* WC-type NbN: r2SCAN (remark: without LO-TO splitting) top zone-centre optical mode 534 cm⁻¹